compound & symmetry & system & functional & remark & result \\
\hline
MgCdPd$_{3}$Si & R3m & [1$\bar{1}$00] axis strained uniaxially by -0.8% & vdW-DF3-opt2 & - & atomic volume 16.2 A^3/atom \\
TiVInC & P6$_{3}$mc & - & PET-OMat-S (machine-learned potential) & - & bulk modulus B$_{0}$ 130 GPa \\
Ga2Hf2O7 & C2/m & - & SevenNet-l3i5 (machine-learned potential) & - & ΔH$_{f}$ -2.57 eV/atom \\
CaHgCl$_{2}$ & R$\bar{3}$m & shear strain of +3.38% between the [0001] and [11$\bar{2}$0] directions & DFT (PBEsol) & without LO-TO splitting & top zone-centre optical mode 268 cm⁻¹ \\
ScSi$_{2}$ (scandium disilicide) & P6/mmm & using the YSi$_{2}$ cell parameters & DFT (PBEsol) & - & electronic density of states near the Fermi level (within about 0.2 eV) 0.665 states/eV per atom; mean Fermi velocity ⟨v$_{F}$⟩ 5.771 10⁵ m/s \\
Li2In2S3Se & C2 & - & r2SCAN meta-GGA & - & lowest zone-center optical phonon frequency (negative if imaginary) 80.41 cm⁻¹ \\
Ti$_{3}$Ga & Pm$\bar{3}$n & - & MS2 & - & electronic density of states near the Fermi level (within about 0.2 eV) 1.209 states/eV per atom \\
HfTi$_{3}$Zn$_{2}$ & P$\bar{3}$m1 & - & MACE-MPA-0 (machine-learned potential) & - & ΔH$_{f}$ -0.12 eV/atom \\
MgCdCu & P4/nmm & - & r2SCAN meta-GGA & - & calculated energy gap 0.00 eV \\
L12 titanium trialuminide & - & - & BEEF-vdW & without LO-TO splitting & top zone-centre optical mode 353 cm⁻¹ \\
Zn$_{2}$HgAsI$_{3}$ & Pm & ε$_{biax}$ = +1.6% in the (010) plane & r2SCAN meta-GGA & - & atomic volume 35.8 A^3/atom \\
Ga$_{5}$AlP$_{4}$Sb$_{2}$ & Pmm2 & - & HSE06 hybrid DFT & - & calculated energy gap 1.04 eV \\